First-principles data

hexagonal cadmium(II) telluride, Tb on the Cd site (Tb(Cd)) by HSE (remark: 4f levels left out) -> transition level ε(+/0) measured from the VBM 1.60 eV, transition level ε(+/0) measured down from the CBM 0.01 eV
3C-carborundum [F-43m, No. 216], B-B pair (B(C)–B(C)) by HSE -> transition level ε(+/0) measured from the VBM 0.10 eV, transition level ε(+/0) measured down from the CBM 2.13 eV, transition level ε(0/-) measured from the VBM 1.17 eV, transition level ε(0/-) measured down from the CBM 1.06 eV, transition level ε(-/2-) measured from the VBM 1.68 eV, transition level ε(-/2-) measured down from the CBM 0.55 eV
chalcopyrite copper indium selenide, Se on the In site (Se(In)) by r2SCAN with HSE06 band edges -> transition level ε(+/0) measured from the VBM 0.40 eV, transition level ε(+/0) measured down from the CBM 0.36 eV, transition level ε(0/-) measured from the VBM 0.67 eV, transition level ε(0/-) measured down from the CBM 0.08 eV
TiSnO4 [Cm], interstitial H by HSE (remark: further charges may be stable) -> transition level ε(+/0) measured from the VBM 3.14 eV, transition level ε(+/0) measured down from the CBM 0.53 eV